Relaxed structures from a DFT study of an O vacancy near the interface of nitrided SiO2 on 4H-SiC(11-20)

They can include metastable forms and reference structures, such as a clean host or a free molecule. Learned potentials proposed many of the starting structures, and made any amorphous part.

A periodic cell (C68H4N12O59Si107, charge +1, net moment 1 μB), relaxed in r2SCAN:
250
Lattice="10.6618 0 0 0 10.0772 0 0.2082 1.0451 27.3764" pbc="T T T"
Si 2.635 0.189 0.614
C 2.722 2.144 0.557
Si 0.947 2.893 0.638
Si 8.015 0.407 0.739
Si 9.954 5.398 0.694
Si 6.189 7.828 0.719
C 6.302 9.699 0.708
Si 6.263 2.861 0.774
Si 4.585 5.295 0.773
Si 0.935 7.853 0.786
N 7.852 2.159 0.904
N 6.21 4.615 0.891
N 0.877 4.655 0.855
N 4.617 7.048 0.908
N 10.01 7.148 0.905
N 1.006 9.617 0.856
C 0.041 2.137 2.132
C 8.934 4.676 2.126
C 3.62 9.669 2.134
Si 0.075 0.249 2.177
Si 5.376 0.273 2.205
C 5.348 2.156 2.241
Si 3.584 2.755 2.2
Si 8.911 2.786 2.175
C 3.584 4.651 2.218
Si 1.821 5.282 2.207
Si 7.163 5.291 2.195
C 1.875 7.162 2.228
C 7.204 7.179 2.151
Si 3.644 7.761 2.214
Si 8.978 7.808 2.186
C 8.963 9.709 2.164
Si 2.722 0.226 3.716
Si 8.071 0.256 3.74
C 2.697 2.126 3.726
Si 0.921 2.76 3.723
Si 9.823 5.29 3.729
Si 6.3 7.806 3.735
C 0.941 9.694 3.744
C 6.289 9.698 3.732
C 8.066 2.158 3.75
Si 6.274 2.774 3.761
C 0.937 4.652 3.75
C 6.287 4.668 3.758
Si 4.497 5.282 3.761
C 4.52 7.182 3.768
C 9.832 7.191 3.753
Si 0.958 7.801 3.76
Si 0.065 0.245 5.285
Si 5.399 0.245 5.274
C 0.054 2.139 5.277
C 5.386 2.14 5.289
Si 3.605 2.757 5.274
Si 8.943 2.767 5.288
C 3.608 4.646 5.291
C 8.943 4.656 5.276
Si 1.831 5.278 5.286
Si 7.168 5.288 5.289
C 1.846 7.176 5.292
C 7.179 7.183 5.278
Si 3.624 7.802 5.292
Si 8.953 7.806 5.288
C 3.619 9.691 5.268
C 8.95 9.694 5.282
C 2.723 2.137 6.822
C 8.055 2.141 6.83
Si 0.947 2.761 6.816
Si 6.277 2.765 6.822
C 0.948 4.649 6.827
C 6.28 4.653 6.828
Si 4.503 5.28 6.825
Si 9.836 5.284 6.816
C 4.511 7.176 6.83
C 9.843 7.178 6.824
Si 0.957 7.8 6.823
Si 6.287 7.803 6.814
C 0.955 9.689 6.828
C 6.285 9.691 6.815
Si 2.73 10.32 6.814
Si 8.062 10.324 6.819
Si 5.398 10.322 8.349
C 5.39 2.139 8.358
C 10.723 2.135 8.36
Si 3.614 2.761 8.361
Si 8.946 2.76 8.365
C 3.615 4.649 8.365
C 8.947 4.648 8.36
Si 1.839 5.28 8.358
Si 7.172 5.283 8.359
C 1.849 7.174 8.358
C 7.18 7.176 8.35
Si 3.624 7.8 8.363
Si 8.956 7.799 8.355
C 3.621 9.69 8.36
C 8.955 9.688 8.361
Si 0.068 10.319 8.367
C 2.724 2.134 9.913
C 8.055 2.135 9.912
Si 0.945 2.754 9.898
Si 6.278 2.763 9.889
C 0.948 4.643 9.9
C 6.282 4.651 9.902
Si 4.508 5.281 9.895
Si 9.834 5.275 9.896
C 4.522 7.177 9.904
C 9.852 7.17 9.891
Si 0.968 7.794 9.891
Si 6.299 7.8 9.884
C 0.962 9.683 9.92
C 6.292 9.687 9.883
Si 2.738 10.316 9.903
Si 8.069 10.318 9.897
C 5.396 2.145 11.426
C 10.72 2.129 11.441
Si 3.607 2.763 11.449
C 8.934 4.638 11.447
C 3.627 4.654 11.439
Si 1.843 5.267 11.427
Si 7.161 5.283 11.437
C 1.864 7.173 11.421
C 7.194 7.179 11.42
Si 3.646 7.795 11.442
Si 8.98 7.797 11.421
C 8.959 9.689 11.444
Si 5.416 10.32 11.41
Si 8.935 2.745 11.456
C 3.63 9.692 11.453
Si 10.735 10.308 11.46
C 2.684 2.142 13.037
C 8.035 2.121 13.042
Si 0.911 2.728 12.999
Si 6.266 2.765 12.976
C 0.939 4.628 12.985
C 6.272 4.654 13.021
Si 4.488 5.278 12.997
Si 9.845 5.281 12.954
C 4.57 7.163 13.01
C 9.905 7.168 12.961
Si 1.018 7.78 12.976
Si 6.337 7.789 12.974
C 6.316 9.684 12.956
Si 2.732 10.337 12.993
Si 8.09 10.295 13.005
C 0.978 9.673 13.065
N 10.591 2.012 14.321
N 5.254 2.128 14.266
N 3.504 4.608 14.331
N 2.04 7.104 14.263
N 7.333 7.132 14.292
Si 1.895 5.363 14.419
Si 8.953 7.808 14.429
N 9.043 9.579 14.361
Si 5.378 10.444 14.372
Si 9 2.765 14.527
Si 3.667 2.85 14.463
C 8.985 4.667 14.548
Si 7.216 5.37 14.485
Si 3.624 7.823 14.465
C 3.675 9.686 14.475
Si 10.625 10.343 14.502
H 3.161 10.044 15.376
O 6.386 10.072 15.588
O 0.921 5.146 15.741
H 8.438 2.267 15.808
O 6.368 4.921 15.811
O 9.665 7.116 15.752
Si 9.977 5.495 15.895
O 4.302 7.377 15.885
O 3.182 2.426 15.989
O 0.566 9.972 16.045
O 3.998 4.604 17.171
Si 5.6 4.984 17.218
Si 6.502 10.095 17.162
Si 3.224 3.195 17.422
O 9.487 5.026 17.369
Si 4.717 7.613 17.419
Si 0.646 9.869 17.629
O 8.056 9.873 17.589
O 6.187 1.468 17.711
O 5.48 9.002 17.741
O 5.749 6.457 17.841
O 1.671 3.178 17.926
O 10.522 1.203 18.347
O 6.281 3.973 18.269
O 3.374 7.479 18.318
O 2.079 9.703 18.302
O 10.207 8.967 18.452
O 4.074 2.51 18.644
Si 9.107 10.136 18.749
Si 5.699 2.561 18.758
Si 9.767 5.049 18.949
Si 0.708 2.562 19.052
O 0.369 6.013 19.27
Si 2.774 8.582 19.314
O 10.149 3.526 19.417
O 8.505 5.553 19.833
O 4.02 9.244 20.067
O 8.444 10.621 20.102
O 6.342 2.279 20.196
O 1.606 2.075 20.278
O 1.687 7.989 20.35
Si 0.528 6.892 20.631
Si 8.252 6.927 20.712
Si 7.234 1.224 21.027
O 9.746 7.572 20.986
O 6.184 10.137 21.448
Si 4.583 9.793 21.477
O 3.734 1.07 21.694
Si 2.3 1.804 21.728
O 0.883 5.877 21.841
O 7.491 6.613 22.098
O 8.032 2.004 22.179
O 1.188 0.904 22.479
O 2.606 3.151 22.569
O 9.658 4.152 22.638
O 4.29 8.653 22.571
O 6.973 4.237 23.006
Si 8.316 3.325 23.098
Si 10.796 5.234 23.133
Si 6.813 5.817 23.355
O 5.277 6.345 23.565
Si 4.934 7.923 23.868
O 10.118 6.407 23.972
O 6.394 8.567 24.048
Si 2.297 3.434 24.149
O 1.236 4.636 24.138
Si 1.008 10.855 24.088
O 10.114 10.735 24.424
O 8.611 2.827 24.61
O 1.909 9.624 24.561
O 7.651 6.018 24.73
O 1.59 2.123 24.775
O 7.547 10.566 25.011
O 3.578 3.762 25.063
O 8.874 8.298 25.069
Si 8.894 1.353 25.214
Si 9.069 6.697 25.15
O 4.008 8.253 25.155
Si 7.418 8.975 25.207
Si 2.853 9.197 25.802
Si 4.035 4.004 26.605
O 9.54 6.141 26.589
O 6.878 8.424 26.615
O 3.399 10.521 26.622
O 9.177 1.308 26.793
O 5.589 3.486 26.816
H 0.413 3.635 26.775
O 4.109 5.632 26.834
O 1.894 8.379 26.81
H 5.97 11.095 27.195

A periodic cell (C68H4N12O59Si107, charge +1, net moment 1 μB), relaxed in r2SCAN:
250
Lattice="10.6618 0 0 0 10.0772 0 0.2082 1.0451 27.3764" pbc="T T T"
Si 2.622 0.179 0.58
C 2.711 2.141 0.552
Si 0.933 2.89 0.619
Si 9.926 5.403 0.647
Si 8.003 0.419 0.709
Si 6.187 7.829 0.694
C 6.291 9.703 0.695
Si 6.253 2.866 0.774
N 0.852 4.654 0.838
Si 4.573 5.299 0.761
Si 0.921 7.852 0.76
N 0.993 9.615 0.846
N 7.836 2.167 0.912
N 6.196 4.618 0.892
N 4.614 7.049 0.9
N 9.996 7.15 0.891
C 0.03 2.139 2.127
C 8.922 4.68 2.11
C 7.192 7.183 2.144
C 3.607 9.669 2.121
C 8.951 9.713 2.145
Si 0.064 0.249 2.159
Si 5.365 0.274 2.19
C 5.334 2.157 2.243
Si 3.567 2.753 2.188
Si 8.9 2.791 2.166
C 3.567 4.651 2.21
Si 1.801 5.284 2.183
Si 7.152 5.297 2.184
C 1.861 7.163 2.213
Si 3.634 7.763 2.195
Si 8.967 7.811 2.167
Si 2.713 0.226 3.701
Si 8.063 0.257 3.723
C 2.685 2.125 3.723
C 8.055 2.16 3.748
Si 0.907 2.759 3.711
C 0.924 4.651 3.74
Si 4.48 5.282 3.748
Si 9.809 5.293 3.708
C 9.82 7.192 3.741
Si 0.949 7.802 3.745
Si 6.29 7.807 3.721
C 0.93 9.694 3.736
C 6.278 9.699 3.724
Si 6.259 2.775 3.755
C 6.275 4.669 3.754
C 4.508 7.182 3.759
Si 0.058 0.245 5.278
Si 5.392 0.245 5.269
C 0.045 2.138 5.274
C 5.376 2.14 5.29
Si 3.59 2.755 5.268
Si 8.929 2.768 5.283
C 3.599 4.645 5.286
C 8.934 4.657 5.267
Si 1.816 5.278 5.274
Si 7.154 5.29 5.281
C 1.835 7.174 5.282
C 7.169 7.183 5.27
Si 3.616 7.802 5.284
Si 8.946 7.807 5.278
C 3.608 9.69 5.262
C 8.939 9.694 5.273
C 2.716 2.134 6.822
C 8.048 2.14 6.83
Si 0.934 2.759 6.815
Si 6.264 2.764 6.823
C 0.941 4.647 6.821
C 6.274 4.652 6.826
Si 4.489 5.279 6.821
Si 9.823 5.284 6.81
C 4.502 7.174 6.825
C 9.834 7.176 6.816
Si 0.952 7.8 6.82
Si 6.281 7.803 6.812
C 0.945 9.687 6.827
C 6.276 9.69 6.814
Si 2.725 10.319 6.816
Si 8.057 10.323 6.818
C 7.173 7.174 8.346
C 5.386 2.136 8.362
C 10.719 2.132 8.362
Si 3.603 2.758 8.368
Si 8.935 2.758 8.37
C 3.611 4.646 8.362
C 8.943 4.646 8.357
Si 1.828 5.277 8.358
Si 7.162 5.282 8.361
C 1.842 7.171 8.351
Si 3.621 7.799 8.368
Si 8.952 7.798 8.357
C 3.613 9.687 8.363
C 8.947 9.686 8.359
Si 0.066 10.317 8.378
Si 5.394 10.32 8.36
C 2.723 2.13 9.918
C 8.053 2.132 9.915
Si 0.938 2.75 9.909
Si 6.271 2.76 9.902
C 0.948 4.639 9.897
C 6.282 4.647 9.902
Si 4.502 5.277 9.901
Si 9.828 5.271 9.901
C 4.517 7.173 9.904
C 9.847 7.166 9.885
Si 0.966 7.792 9.897
Si 6.296 7.798 9.893
C 0.956 9.68 9.928
C 6.286 9.685 9.891
Si 2.736 10.312 9.922
Si 8.067 10.316 9.91
C 5.396 2.141 11.438
C 10.72 2.122 11.448
C 3.631 4.649 11.438
C 8.936 4.634 11.447
Si 1.842 5.261 11.433
Si 7.159 5.277 11.448
C 1.862 7.168 11.413
C 7.189 7.175 11.418
Si 8.977 7.794 11.43
C 8.956 9.685 11.445
Si 5.414 10.318 11.439
Si 8.932 2.741 11.471
Si 3.603 2.757 11.468
Si 3.645 7.791 11.458
C 3.626 9.687 11.467
Si 10.736 10.303 11.494
C 9.903 7.164 12.95
C 2.69 2.132 13.046
C 8.039 2.12 13.047
Si 0.91 2.713 13.021
Si 6.267 2.756 13.003
C 0.945 4.616 12.976
C 6.281 4.649 13.029
Si 4.497 5.276 13.006
Si 9.855 5.276 12.962
C 4.57 7.16 13.015
Si 1.009 7.782 12.979
Si 6.336 7.79 12.987
C 6.315 9.684 12.975
Si 2.733 10.324 13.032
Si 8.09 10.294 13.024
C 0.971 9.67 13.095
N 2.028 7.09 14.228
N 10.592 2.003 14.33
N 5.257 2.114 14.289
N 3.511 4.604 14.313
N 7.345 7.133 14.276
Si 1.904 5.355 14.412
Si 8.956 7.814 14.436
N 9.032 9.574 14.35
Si 5.397 10.423 14.436
Si 3.667 2.85 14.487
Si 9.01 2.764 14.549
C 9.01 4.667 14.55
Si 7.249 5.377 14.487
Si 3.602 7.798 14.486
C 3.682 9.665 14.509
Si 10.618 10.33 14.593
H 3.167 10.011 15.416
O 6.405 10.031 15.643
O 0.94 5.142 15.723
O 9.684 7.117 15.731
H 8.424 2.26 15.809
O 6.45 4.967 15.827
Si 10.006 5.505 15.908
O 4.165 7.226 15.893
O 3.139 2.48 15.993
O 0.43 9.922 16.117
O 4.13 4.627 17.134
Si 5.707 5.019 17.25
Si 6.351 9.892 17.243
Si 3.316 3.261 17.427
O 9.562 5.081 17.392
Si 4.545 7.547 17.431
O 4.983 9.097 17.553
O 6.44 1.306 17.811
O 5.747 6.529 17.83
Si 0.452 9.99 17.765
O 7.55 9.032 17.867
O 1.867 3.517 18.061
O 0.244 1.457 18.18
O 6.402 3.932 18.213
O 1.893 9.512 18.334
O 3.301 7.341 18.432
O 4.226 2.434 18.494
O 9.991 9.105 18.534
Si 5.839 2.495 18.703
Si 0.856 2.686 19.02
Si 9.866 5.121 18.977
Si 8.49 9.056 19.197
O 0.452 6.104 19.322
Si 2.717 8.544 19.347
O 10.274 3.627 19.453
O 8.584 5.717 19.781
O 3.979 9.289 20.037
O 8.233 10.421 20.067
O 6.33 2.287 20.209
O 1.725 2.191 20.282
O 1.799 7.96 20.543
Si 8.445 7.121 20.636
Si 0.674 6.835 20.759
Si 7.198 1.174 21.005
O 9.925 7.479 21.245
Si 4.52 9.801 21.469
O 6.104 10.16 21.521
Si 2.299 1.856 21.735
O 3.697 1.07 21.765
O 1.05 5.744 21.898
O 7.434 6.82 21.887
O 8.051 1.994 22.119
O 1.151 0.979 22.474
O 4.229 8.638 22.55
O 2.617 3.18 22.617
O 9.718 4.135 22.649
O 7.058 4.341 22.786
Si 8.324 3.34 22.997
Si 6.868 5.919 23.143
Si 0.201 5.191 23.165
O 5.318 6.367 23.458
Si 4.913 7.917 23.816
O 10.217 6.418 23.97
O 6.354 8.588 24.056
Si 0.987 10.87 24.069
Si 2.305 3.407 24.186
O 1.219 4.582 24.258
O 10.09 10.792 24.415
O 8.51 2.855 24.547
O 7.705 6.071 24.54
O 1.851 9.602 24.541
O 1.632 2.079 24.82
O 8.877 8.321 25.026
O 7.521 10.573 25.02
O 3.605 3.741 25.075
Si 9.095 6.719 25.067
O 3.977 8.22 25.122
Si 8.848 1.402 25.168
Si 7.412 8.979 25.181
Si 2.825 9.175 25.754
O 9.494 6.165 26.549
Si 4.036 4 26.601
O 6.905 8.418 26.611
O 3.379 10.491 26.606
O 9.148 1.371 26.757
O 5.586 3.481 26.828
H 0.388 3.62 26.77
O 4.099 5.628 26.835
O 1.881 8.366 26.797
H 5.959 11.094 27.18

A periodic cell (C68H4N12O59Si107, charge +2), relaxed in r2SCAN:
250
Lattice="10.6618 0 0 0 10.0772 0 0.2082 1.0451 27.3764" pbc="T T T"
Si 2.626 0.195 0.618
C 2.708 2.159 0.584
Si 7.998 0.426 0.749
Si 0.936 2.905 0.657
Si 9.944 5.412 0.712
Si 6.181 7.849 0.705
C 6.291 9.719 0.698
Si 6.249 2.883 0.772
Si 4.582 5.324 0.795
Si 0.924 7.867 0.79
N 7.843 2.179 0.891
N 6.207 4.638 0.886
N 0.869 4.671 0.85
N 4.612 7.074 0.905
N 9.998 7.163 0.895
N 0.995 9.631 0.85
C 0.031 2.153 2.137
C 8.927 4.692 2.13
C 7.198 7.199 2.135
C 3.614 9.687 2.134
Si 0.069 0.265 2.178
Si 5.369 0.292 2.206
C 5.343 2.175 2.237
Si 3.579 2.774 2.218
Si 8.902 2.803 2.176
C 3.58 4.67 2.226
Si 1.817 5.301 2.208
Si 7.159 5.312 2.196
C 1.871 7.181 2.223
Si 3.64 7.783 2.217
Si 8.971 7.827 2.184
C 8.956 9.728 2.161
Si 2.718 0.247 3.719
Si 8.067 0.276 3.741
C 2.692 2.145 3.733
C 8.061 2.177 3.746
Si 0.917 2.78 3.727
C 0.934 4.672 3.747
Si 9.822 5.31 3.731
C 9.829 7.211 3.745
Si 6.296 7.827 3.729
C 0.938 9.714 3.739
C 6.285 9.718 3.727
Si 6.271 2.796 3.761
C 6.285 4.689 3.755
Si 4.496 5.303 3.767
C 4.518 7.203 3.765
Si 0.956 7.821 3.759
Si 0.064 0.267 5.282
Si 5.398 0.267 5.274
C 0.053 2.16 5.275
C 5.386 2.162 5.287
Si 3.605 2.779 5.277
Si 8.943 2.789 5.286
C 3.609 4.668 5.291
C 8.943 4.678 5.272
Si 1.833 5.301 5.283
Si 7.17 5.311 5.286
C 1.847 7.197 5.285
C 7.18 7.205 5.269
Si 3.625 7.824 5.291
Si 8.953 7.828 5.283
C 3.619 9.712 5.265
C 8.949 9.716 5.277
Si 2.732 0.266 6.812
Si 8.063 0.27 6.816
C 2.726 2.159 6.82
C 8.057 2.164 6.825
Si 0.95 2.784 6.811
Si 6.281 2.788 6.82
C 0.951 4.672 6.819
C 6.284 4.677 6.823
Si 4.508 5.304 6.822
Si 9.841 5.308 6.81
C 4.515 7.2 6.826
C 9.846 7.201 6.815
Si 0.96 7.824 6.816
Si 6.289 7.827 6.808
C 0.958 9.712 6.82
C 6.287 9.714 6.813
Si 1.847 5.305 8.348
C 1.856 7.198 8.347
C 7.186 7.202 8.343
Si 8.961 7.825 8.347
Si 5.402 10.347 8.349
C 0.066 2.159 8.352
C 5.396 2.163 8.356
Si 3.621 2.786 8.355
Si 8.952 2.785 8.357
C 3.623 4.674 8.359
C 8.954 4.673 8.35
Si 7.181 5.309 8.351
Si 3.63 7.825 8.36
C 3.627 9.714 8.356
C 8.959 9.713 8.355
Si 0.073 10.344 8.357
C 2.733 2.16 9.904
C 8.062 2.161 9.903
Si 0.954 2.781 9.885
Si 6.287 2.789 9.884
C 0.96 4.669 9.888
C 6.294 4.677 9.894
Si 4.521 5.307 9.885
Si 9.845 5.302 9.88
C 4.532 7.203 9.902
C 9.86 7.197 9.881
Si 0.978 7.819 9.878
Si 6.306 7.827 9.876
C 0.97 9.708 9.905
C 6.299 9.715 9.887
Si 2.746 10.341 9.897
Si 8.075 10.346 9.89
C 5.408 2.174 11.428
C 10.727 2.155 11.424
Si 3.62 2.791 11.431
Si 8.945 2.774 11.441
C 3.65 4.682 11.429
C 8.948 4.667 11.429
Si 1.867 5.293 11.409
Si 7.175 5.313 11.422
C 1.881 7.197 11.404
C 7.199 7.211 11.413
Si 3.658 7.823 11.442
Si 8.988 7.826 11.409
C 8.964 9.717 11.437
Si 10.744 10.334 11.438
Si 5.425 10.351 11.416
C 3.644 9.717 11.451
Si 9.887 5.309 12.917
C 9.924 7.197 12.942
Si 1.029 7.807 12.949
C 2.696 2.16 13.008
C 8.046 2.15 13.032
Si 0.924 2.751 12.975
Si 6.28 2.794 12.977
C 0.968 4.65 12.96
C 6.294 4.686 13.023
Si 4.509 5.317 12.986
C 4.582 7.198 13.033
Si 6.348 7.826 12.968
C 0.986 9.697 13.027
C 6.324 9.723 12.986
Si 8.101 10.326 12.998
Si 2.74 10.353 12.983
N 2.03 7.124 14.242
N 10.61 2.034 14.296
N 5.258 2.161 14.282
N 3.52 4.647 14.305
N 7.366 7.184 14.267
Si 3.658 2.894 14.412
Si 1.905 5.385 14.399
Si 7.312 5.425 14.418
Si 8.986 7.843 14.413
N 9.047 9.613 14.356
Si 5.36 10.476 14.386
Si 9.031 2.797 14.497
C 9.048 4.693 14.495
Si 3.603 7.828 14.494
C 3.671 9.699 14.493
Si 10.647 10.361 14.463
H 3.143 10.078 15.377
O 0.945 5.158 15.739
O 9.671 7.127 15.745
O 6.293 10.132 15.708
H 8.464 2.326 15.789
O 6.66 5.043 15.847
O 3.091 2.532 15.92
Si 10.002 5.512 15.864
O 0.608 9.911 15.935
O 4.154 7.31 15.967
O 4.384 4.551 17.043
Si 5.907 5.016 17.226
Si 6.369 9.709 17.205
Si 3.551 3.214 17.304
O 9.492 5.021 17.346
Si 4.537 7.473 17.515
Si 0.657 10.149 17.515
O 5.048 9.025 17.761
O 7.671 8.95 17.836
O 1.419 1.425 17.892
O 5.783 6.489 17.894
O 6.972 1.105 17.998
O 4.583 2.172 18.09
O 9.815 10.399 18.111
O 6.631 3.866 18.151
O 2.371 3.684 18.297
O 1.415 9.001 18.357
O 3.311 7.25 18.542
Si 6.074 2.443 18.616
Si 8.35 10.198 18.617
Si 1.34 2.632 18.943
Si 9.899 4.707 18.854
O 10.491 3.212 19.049
O 0.391 5.739 19.348
Si 2.465 8.335 19.395
O 8.627 4.861 19.909
O 3.544 9.304 20.123
O 6.307 2.259 20.187
O 8.201 10.444 20.182
O 1.888 2.183 20.376
O 1.577 7.68 20.595
Si 0.538 6.487 20.765
Si 7.027 1.095 21.065
O 9.657 6.851 21.238
Si 8.591 5.639 21.315
O 5.942 10.019 21.348
Si 4.344 9.674 21.488
Si 2.344 1.829 21.861
O 3.709 0.987 21.976
O 0.957 5.46 21.961
O 7.23 6.096 22.002
O 7.816 1.893 22.235
O 1.13 0.982 22.526
O 9.212 4.4 22.499
O 4.193 8.455 22.531
O 2.643 3.154 22.736
Si 8.053 3.178 23.174
Si 10.72 5.095 23.247
O 6.676 3.991 23.312
Si 6.627 5.62 23.48
O 5.172 6.267 23.695
Si 4.881 7.876 23.881
O 10.149 6.337 24.033
O 6.358 8.52 23.977
Si 1.048 10.746 24.12
Si 2.218 3.305 24.291
O 0.836 4.172 24.252
O 8.778 2.757 24.526
O 1.958 9.491 24.495
O 10.167 10.605 24.496
O 7.659 5.919 24.684
O 1.719 1.913 24.914
O 7.572 10.544 24.926
O 8.809 8.238 24.993
O 3.422 3.891 25.147
Si 8.945 1.271 25.216
Si 9.033 6.659 25.171
O 4.043 8.25 25.2
Si 7.371 8.957 25.15
Si 2.858 9.176 25.818
O 9.495 6.139 26.609
O 6.844 8.457 26.575
O 3.387 10.507 26.627
Si 3.993 4.054 26.662
O 9.15 1.303 26.79
O 5.557 3.53 26.805
H 0.415 3.635 26.788
O 1.865 8.381 26.804
O 4.09 5.68 26.858
H 5.957 1.047 27.191

A periodic cell (C68H4N12O59Si107), relaxed in r2SCAN:
250
Lattice="10.6618 0 0 0 10.0772 0 0.2082 1.0451 27.3764" pbc="T T T"
Si 2.63 0.169 0.596
C 2.718 2.131 0.559
Si 0.941 2.881 0.632
Si 8.01 0.409 0.723
Si 9.935 5.391 0.661
Si 6.194 7.818 0.707
C 6.298 9.692 0.702
Si 6.261 2.855 0.786
N 0.863 4.646 0.841
Si 4.582 5.287 0.774
Si 0.929 7.841 0.772
N 1 9.605 0.849
N 7.846 2.157 0.915
N 6.206 4.607 0.896
N 4.62 7.038 0.903
N 10.002 7.139 0.895
C 0.038 2.128 2.132
C 8.929 4.669 2.115
C 7.2 7.172 2.15
C 3.615 9.658 2.126
Si 0.072 0.239 2.17
Si 5.372 0.263 2.201
C 5.342 2.146 2.248
Si 3.577 2.744 2.201
Si 8.908 2.779 2.176
C 3.575 4.641 2.215
Si 1.81 5.272 2.195
Si 7.16 5.284 2.195
C 1.87 7.152 2.218
Si 3.642 7.752 2.205
Si 8.975 7.8 2.178
C 8.959 9.702 2.151
Si 2.718 0.216 3.711
Si 8.068 0.247 3.733
C 2.692 2.115 3.728
Si 0.916 2.75 3.722
C 0.931 4.642 3.743
Si 9.819 5.282 3.72
C 9.828 7.183 3.746
Si 6.296 7.796 3.732
C 0.937 9.684 3.74
C 6.285 9.689 3.729
C 8.063 2.15 3.752
Si 6.269 2.765 3.765
C 6.282 4.659 3.758
Si 4.49 5.272 3.759
C 4.514 7.173 3.763
Si 0.955 7.791 3.753
Si 0.061 0.235 5.284
Si 5.395 0.235 5.276
C 0.051 2.129 5.277
C 5.382 2.13 5.292
Si 3.6 2.746 5.276
Si 8.939 2.757 5.29
C 3.604 4.636 5.289
C 8.939 4.647 5.271
Si 1.826 5.268 5.282
Si 7.163 5.279 5.29
C 1.841 7.166 5.286
C 7.175 7.173 5.275
Si 3.62 7.792 5.29
Si 8.949 7.796 5.284
C 3.615 9.681 5.266
C 8.945 9.685 5.277
C 2.72 2.126 6.823
C 8.051 2.131 6.831
Si 0.943 2.75 6.819
Si 6.273 2.754 6.828
C 0.944 4.639 6.822
C 6.277 4.643 6.828
Si 4.498 5.27 6.825
Si 9.832 5.274 6.815
C 4.506 7.166 6.827
C 9.838 7.168 6.819
Si 0.953 7.79 6.821
Si 6.283 7.793 6.815
C 0.95 9.679 6.828
C 6.28 9.681 6.817
Si 2.726 10.31 6.818
Si 8.058 10.314 6.82
C 7.176 7.166 8.348
C 5.387 2.128 8.363
C 10.72 2.124 8.362
Si 3.61 2.749 8.368
Si 8.943 2.749 8.37
C 3.611 4.638 8.363
C 8.944 4.638 8.357
Si 1.835 5.268 8.358
Si 7.169 5.273 8.362
C 1.844 7.164 8.352
Si 3.62 7.789 8.365
Si 8.952 7.789 8.355
C 3.616 9.679 8.363
C 8.95 9.678 8.36
Si 0.065 10.308 8.375
Si 5.394 10.311 8.357
C 2.722 2.123 9.917
C 8.052 2.125 9.914
Si 0.942 2.742 9.906
Si 6.275 2.751 9.9
C 0.946 4.631 9.896
C 6.281 4.64 9.902
Si 4.506 5.269 9.898
Si 9.831 5.264 9.898
C 4.518 7.166 9.902
C 9.847 7.16 9.885
Si 0.964 7.783 9.89
Si 6.294 7.789 9.887
C 0.957 9.673 9.927
C 6.287 9.678 9.891
Si 2.734 10.304 9.916
Si 8.066 10.308 9.903
C 5.394 2.134 11.437
C 10.717 2.115 11.445
C 3.629 4.642 11.436
C 8.934 4.627 11.445
Si 1.843 5.254 11.427
Si 7.16 5.271 11.442
C 1.86 7.162 11.411
C 7.188 7.168 11.416
Si 3.642 7.784 11.448
Si 8.975 7.786 11.421
C 8.954 9.679 11.445
Si 5.412 10.31 11.431
Si 3.604 2.749 11.461
Si 8.932 2.733 11.465
C 3.625 9.68 11.464
Si 10.733 10.296 11.483
C 9.9 7.157 12.948
C 2.686 2.124 13.044
C 8.036 2.113 13.046
Si 0.907 2.705 13.014
Si 6.265 2.748 12.997
C 0.942 4.609 12.973
C 6.278 4.642 13.027
Si 4.494 5.269 12.999
Si 9.854 5.27 12.954
C 4.568 7.153 13.012
Si 1.006 7.774 12.969
Si 6.333 7.783 12.977
C 6.312 9.678 12.974
Si 2.731 10.316 13.021
Si 8.088 10.286 13.015
C 0.969 9.663 13.093
N 2.023 7.083 14.227
N 10.59 1.996 14.329
N 5.254 2.108 14.29
N 3.508 4.597 14.313
N 7.34 7.128 14.274
Si 1.9 5.348 14.403
Si 8.953 7.808 14.425
N 9.027 9.569 14.352
Si 5.393 10.416 14.425
Si 3.662 2.842 14.476
Si 9.007 2.757 14.541
C 9.006 4.661 14.546
Si 7.247 5.373 14.476
Si 3.598 7.79 14.474
C 3.679 9.657 14.503
Si 10.613 10.323 14.58
H 3.159 10.005 15.406
O 6.395 10.028 15.643
O 0.938 5.137 15.721
O 9.677 7.112 15.729
H 8.425 2.262 15.809
O 6.452 4.964 15.826
Si 10.003 5.501 15.896
O 4.16 7.223 15.889
O 3.137 2.475 15.99
O 0.426 9.922 16.116
O 4.128 4.625 17.136
Si 5.705 5.017 17.241
Si 6.345 9.888 17.237
Si 3.315 3.256 17.417
O 9.563 5.08 17.388
Si 4.54 7.542 17.422
O 4.979 9.092 17.559
O 6.439 1.298 17.817
O 5.741 6.525 17.83
Si 0.45 9.987 17.756
O 7.543 9.028 17.869
O 1.869 3.511 18.064
O 0.243 1.451 18.19
O 6.397 3.929 18.212
O 1.888 9.508 18.34
O 3.298 7.337 18.43
O 4.223 2.43 18.491
O 9.989 9.101 18.533
Si 5.836 2.493 18.698
Si 0.857 2.683 19.022
Si 9.868 5.119 18.969
Si 8.489 9.053 19.193
O 0.454 6.101 19.322
Si 2.716 8.539 19.344
O 10.275 3.627 19.453
O 8.589 5.715 19.779
O 3.977 9.282 20.039
O 8.234 10.418 20.067
O 6.33 2.287 20.206
O 1.723 2.197 20.291
O 1.803 7.952 20.544
Si 8.447 7.119 20.634
Si 0.675 6.829 20.759
Si 7.198 1.175 21.001
O 9.928 7.477 21.244
Si 4.52 9.797 21.469
O 6.104 10.159 21.519
Si 2.3 1.855 21.741
O 3.697 1.065 21.763
O 1.05 5.739 21.899
O 7.44 6.817 21.889
O 8.051 1.993 22.116
O 1.155 0.975 22.481
O 2.626 3.175 22.627
O 4.237 8.633 22.551
O 9.724 4.127 22.653
O 7.065 4.34 22.788
Si 8.329 3.334 23.001
Si 6.875 5.918 23.148
Si 0.205 5.186 23.17
O 5.324 6.364 23.458
Si 4.918 7.914 23.822
O 10.218 6.413 23.971
O 6.361 8.582 24.059
Si 0.992 10.866 24.078
Si 2.314 3.404 24.198
O 1.228 4.581 24.258
O 10.093 10.79 24.416
O 8.512 2.847 24.548
O 7.712 6.067 24.543
O 1.859 9.6 24.546
O 1.633 2.078 24.825
O 8.881 8.315 25.028
O 7.526 10.566 25.016
O 3.612 3.736 25.084
Si 9.102 6.714 25.079
O 3.978 8.217 25.121
Si 8.851 1.395 25.177
Si 7.416 8.973 25.191
Si 2.829 9.172 25.766
Si 4.044 3.991 26.617
O 9.505 6.159 26.553
O 6.908 8.412 26.615
O 3.384 10.488 26.609
O 9.15 1.359 26.762
O 5.595 3.472 26.833
H 0.402 3.612 26.777
O 4.11 5.62 26.84
O 1.882 8.36 26.799
H 5.965 11.084 27.19
